Calculated properties

a free-standing (010) film of 4 cation layers cut from non-polar orthorhombic (Pbcn) ZrO2 (indexed on a 5.0 × 5.6 × 5.2 Å cell, bare) was studied in HSE06 on r2SCAN+rVV10 geometries (remark: not checked against measurements), where its energy of the parent bulk crystal relative to the bulk monoclinic (P21/c) phase equals 112.1 meV per cation. A Si dangling bond (backed by three Si, a centre of the Pb family) near the interface of SiO$_{2}$ on Si(110) (0.9 Å into the Si from interface 1, total charge 0, reaction: Si• + NH3 → Si-NH2 + H) was studied in HISS (remark: one path at one site in one model; the released atom ends up bonded, not free; an end point may not be fully relaxed; the path dips below its start; not checked against measurements), where its initial-state energy on the reaction path, measured from the bare neutral dangling bond and isolated NH$_{3}$ equals 0.37 eV. the aqueous oxidation of the Si-Si bond of SiH2(OH)-SiH3 (a cluster model of silicon) by HO2⁻ (3 further explicit waters, etchant at 1 mol/L, multistep oxidation) was studied in LC-ωPBE-D3(BJ)/SMD//B3LYP-D4 (remark: this method missed its lab check), where its ΔG‡ at 25 °C (maximum rise in G from the reactants or any prior minimum) equals 51.7 kJ/mol and its log10 of the per-bond transition state theory rate in s⁻¹ at 25 °C in 1 M etchant equals 3.7. A Zn atom (neighbours O at 1.97, 1.99, 2.02, 2.13 and 2.25 Å; nearest metal Zn at 2.94 Å; 4.89 Å from the defect) at interstitial H (charge 0; as H on metal; nearest metals Zn at 1.7 Å, Zn at 1.8 Å, Zn at 3.0 Å, Zn at 3.1 Å and Zn at 3.3 Å) in amorphous gallium zinc oxide with an atomic Ga:Zn ratio of 1:5 was studied in r²SCAN (remark: a learned potential made the glass; the isotropic part lacks core polarization; this form is never the stable one in HSE06), where its isotropic HFCC of ⁶⁷Zn equals -7.1 MHz, its ⁶⁷Zn hyperfine coupling A$_{xx}$ (smallest-magnitude principal value) equals -4.3 MHz, its ⁶⁷Zn HFC tensor principal value of intermediate magnitude equals -8.1 MHz and its ⁶⁷Zn hyperfine tensor eigenvalue of greatest magnitude equals -8.9 MHz. 4-atom Au cluster on the Ag(111) surface (most stable of the structures adsorbed flat) was studied in r2SCAN+rVV10, where its closest Au···Au contact within the cluster equals 2.79 Å, its shortest interatomic distance to Ag in the surface equals 2.74 Å, its net atomic charge summed over the cluster, Bader method equals -0.80 e, its total Hirshfeld spin moment of the cluster equals 0.0 Bohr magnetons and its binding energy of the cluster to the surface, relative to the free cluster in the same frozen geometry (positive if bound) equals 6.87 eV. Within ωB97M-V//ωB97X-D3(BJ), gaseous MoF2Cl⁺ (triplet, cation of: chlorodifluoromolybdenum) (remark: the singlet is spin-contaminated, so the true gap is probably about twice this) is found to have a singlet energy relative to the triplet (without ZPE) of 0.28 eV. An O atom (bonded to 4 Hf at 2.08 to 2.49 Å; 3.6 Å from the defect's centre; 4.1 Å into the amorphous HfO2 from the electrode's outer plane) at interstitial N (2.1 Å into the amorphous HfO2 from the electrode's outer plane) in a stack of a-HfO$_{2}$ and a-SiO$_{2}$ between two TiN(001) electrodes (+1.7 O/nm²) was studied in LAK ΔSCF on r2SCAN geometries (remark: atoms' shifts narrowly missed their lab check; one small model of the interface; includes a wider rearrangement of the stack; the oxide's binding energies are probably too high), where its XPS binding energy of O 1s with respect to the Fermi level, calibrated to a single experimental line equals 530.92 eV. The etch step (*O)2SiF2 + PF3(g) → (*O)SiF3 + *OPF2 (PF3 breaking the Si-O back bond; once the site has reacted with 1 HF) on α-cristobalite SiO2(101) with 4.9 single silanols per nm² (1.63 nm² cell) was studied in transition-state theory on r2SCAN+rVV10 (remark: this method missed its lab check on barriers), where its log10(r/s⁻¹) for barrier crossing per vacant site from the gas at 1 Torr and 25 °C equals -27.4, its log10(r/s⁻¹) for barrier crossing per vacant site from the gas at 1 Torr and 250 °C equals -15.6, its log10(r/s⁻¹) for barrier crossing per vacant site from the gas at 1 Torr and 600 °C equals -9.2, its log₁₀[k(25 °C)/s⁻¹] for reaction from the adsorbed complex equals -21.4, its log₁₀[k(250 °C)/s⁻¹] for reaction from the adsorbed complex equals -7.8 and its log₁₀[k(600 °C)/s⁻¹] for reaction from the adsorbed complex equals -0.6. A Ga atom (bonded to 5 O; 3.56 Å from the defect) at an O vacancy holding one H (charge +1; as H on metal; the missing O was bonded to 2 In and 2 Zn; nearest metals In at 2.0 Å, Zn at 2.2 Å, In at 2.3 Å, Zn at 2.6 Å and In at 3.4 Å) in amorphous indium gallium zinc oxide with an atomic ratio of In:Ga:Zn = 4:2:3 was studied in r²SCAN (remark: such values missed their lab check; a learned potential made the glass), where its ⁷¹Ga QCC (C_Q) equals 14.1 MHz and its electric field gradient asymmetry parameter equals 0.23. Within LDA, tetragonal (P42/nmc) Hf0.5Zr0.5O2 with Ti on 6.25% of the cation sites (clamped to the polar phase's (001) plane at 0% biaxial strain, in its own lowest orientation, one quasi-random Hf15Zr15Ti2O64 cell) (remark: not checked against measurements) is found to have a computed E$_{g}$ (counting any defect levels) of 3.4 eV. The reaction [C2H3O2]* + Hf(NMe2)4 → NMe2* + [C2H3O2]Hf(NMe2)3* (Hf(NMe2)4 = tetrakis(dimethylamido)hafnium) at a full inhibitor layer of acetic acid (bound by AcOH → C2H3O2* + ½ H2; 6.7 per nm²) on pristine Cu(111) (1.48 nm² of surface per supercell) was studied in optB88-vdW//r2SCAN+rVV10 (remark: not checked against measurements; a lower path may exist; from a constrained structure, not a true saddle), where its E$_{TS}$ − E(separated reactants) equals 1.93 eV and its ΔE‡ (from the adsorbed state) equals 2.68 eV. Within r2SCAN+rVV10//rev-vdW-DF2, the reaction AlHF* → AlF* + H* on Al-terminated Al3Ta(110) (remark: the same calculation in rev-vdW-DF2 missed its lab check; the saddle has no imaginary mode on a rigid slab; the top lies below the separated reactants or products) is found to have an intrinsic activation energy of the surface step, from the adsorbed reactant of 0.60 eV. Within GGA-PBEsol, NaCl-type MgO with 1 Be substituted for Mg per 16 formula units ((111) film clamped to the lattice of NbN, space group Cm, pseudocubic axes a ≤ b ≤ c, single domain at 0 K and fixed strain) (remark: not checked against measurements; r2SCAN+rVV10 misses the rise in permittivity seen in real (Be,Mg)O films) is found to have an effective out-of-plane k value over ±1 MV/cm of 12.5, a field-induced polarization perpendicular to the film at 1 MV/cm of 1.02 μC cm⁻² and a stored energy density U (E = 1 MV/cm, out of plane) of 0.51 J/cm³. Within GGA-PBEsol, Sc-doped polar orthorhombic ZrO$_{2}$ (Pca2₁) with Sc on 6.25% of cation sites and charge-compensating vacancies on 1.56% of O sites ((111) film, -1% biaxial strain, Zr$_{30}$Sc$_{2}$O$_{63}$ SQS cell, homogeneous polarization switching via the tetragonal phase) (remark: not checked against measurements) is found to have a ΔE between final and initial polarization states, E$_{final}$ − E$_{initial}$, with dopants kept on their original sites of 2.6 meV per formula unit and a spontaneous polarisation along c, taken as half the switched charge of 52.1 μC cm⁻². Within RPBE-D3//r2SCAN+rVV10, HCl on a hydroxylated hexagonal La$_{2}$O$_{3}$(0001) slab with 10.0 surface OH per nm² (coverage 0.83 per nm², reacted: split into Cl (on La) and H (on O), 1 Cl-H bond opened) (remark: not checked against measurements; one of several forms of this termination; the surface is metastable, as it has a lower form; other products may be lower) is found to have a ΔE$_{ads}$, reactive, from the gas phase (exothermic < 0) of -2.01 eV. The 48 In atoms in amorphous indium zinc oxide with an atomic In:Zn ratio of 2:1 (pristine, quenched model 2) was studied in r²SCAN (remark: not checked against measurements; a learned potential made the glass), where its atom-to-atom spread (1σ) of the initial-state In 1s shift equals 0.20 eV, its minimum initial-state ΔBE(In 1s) referenced to the average BE equals -0.45 eV and its maximum initial-state In 1s binding-energy shift relative to the mean over these atoms equals 0.49 eV. The reaction H2(g) + F* → H* + HF(g) (exchange with a surface group; the two bonds swap partners) at a surface Si atom on F-covered Si(001)-2×1 (2.36 nm² cell) was studied in HSE06-D3(BJ)//r2SCAN+rVV10 (remark: not checked against measurements), where its transition-state energy relative to the adsorbed state equals 2.05 eV, its saddle-point energy relative to the separated reactants equals 1.98 eV, its backward barrier from the adsorbed products equals 1.53 eV and its overall barrier height, largest energy difference between any state and a later, higher one, counting desorption equals 2.05 eV. F interstitial migration in rock salt TiC (No. 225) (path: the lowest for long-range travel) was studied in RPBE (remark: a rival form or path lies close; not checked against measurements), where its lowest principal value of the elastic dipole difference, saddle point minus orientation-averaged ground state (positive = expansive) equals -6.8 eV, its second-largest eigenvalue of the migration dipole tensor P$_{sad}$ − ⟨P$_{gs}$⟩, ground state averaged over its orientations, positive sign for dilation equals 8.9 eV and its highest principal value of the activation elastic dipole tensor (saddle point minus orientation-averaged ground state, positive for expansion) equals 9.9 eV. Pd on the Y site in cubic Y$_{2}$O$_{3}$ (No. 206) (at the 8a Wyckoff position with 6 O nearest neighbours, average distance 2.28 Å) was studied in G0W0 from r2SCAN + r2SCAN relaxation energies (remark: less sure for a partly filled d or f shell; the host's gap may be too narrow; not converged with the cell's size; not checked against measurements), where its (0/+) defect level above the top of the valence band equals 2.54 eV. the reaction CO2* → CO* + O* on Si-terminated NbSi2(10-12) was studied in harmonic transition-state theory on RPBE//rev-vdW-DF2 (remark: the surface itself rearranges; the reactant is unbound in this method, so this means little), where its 200 °C forward rate constant, log10(k/s⁻¹) equals 9.5, its 300 °C forward rate constant, log10(k/s⁻¹) equals 10.1 and its 400 °C forward rate constant, log10(k/s⁻¹) equals 10.5. Within harmonic transition-state theory on optB88-vdW//rev-vdW-DF2, Ti(N(CH$_{3}$)$_{2}$)4(ad) → Ti(N(CH$_{3}$)$_{2}$)3(ad) + N(CH$_{3}$)$_{2}$(ad) on Al$_{3}$Ti(110) (Al-terminated) (remark: the same calculation in rev-vdW-DF2 missed its lab check on barriers; the barrier may be too low, as DFT didn't follow the whole path) is found to have a 200 °C forward rate constant, log10(k/s⁻¹) of 8.9, a 300 °C forward rate constant, log10(k/s⁻¹) of 9.7, a 400 °C forward rate constant, log10(k/s⁻¹) of 10.3, a log10 of the reverse rate constant in s⁻¹ at 300 °C, per site at unit coverages of -2.2 and a log10 of the reactive sticking coefficient at 300 °C of -0.2. gaseous SiH(SiH3)2⁻ (singlet, anion of: hydridobis(silyl)silicon) was studied in ωB97X-D3(BJ), where its central atom–ligand distance d(Si–H) equals 1.530 Å, its Si-Si distance (center to ligand) equals 2.333 Å, its H-Si-Si angle (at the central atom) equals 93 degrees and its Si-Si-Si angle (at the central atom) equals 90 degrees. Within PBEsol ΔSCF on HSE06 geometries, an Al atom (bonded to 4 N at 1.89 to 1.90 Å; 6.1 Å into the Al0.25Ga0.75N from the interface at the N face (000-1) of GaN) in a stack of pseudomorphic Al0.25Ga0.75N on GaN(0001) (remark: atoms' shifts narrowly missed their lab check; one small model of the interface; the alloy is an ordered stand-in; the frozen core made Al's shifts 12% off in test molecules) is found to have an Al 2p core-electron binding energy shift (ΔCEBE), with the Al$_{0.25}$Ga$_{0.75}$N interior average set to zero of -0.01 eV, an initial-state contribution to the Al 2p core-level shift relative to the mean line inside the Al$_{0.25}$Ga$_{0.75}$N of -0.01 eV and a final-state (relaxation) component of the Al 2p chemical shift referenced to the mean peak position inside the Al$_{0.25}$Ga$_{0.75}$N of 0.00 eV. Within ωB97M-V//ωB97X-D3(BJ), gaseous GaF2I (name: difluoroiodogallium) is found to have an I 5p character of the vertically ionized orbital of 95 % and an RMS radius of the orbital vacated by vertical ionization of 1.5 Å.